Calculated properties

According to DFT-r2SCAN, triclinic Be2Ga2V6O20·H2O in P1, triclinic has a magnetic moment per atom of 0.00 μB/atom.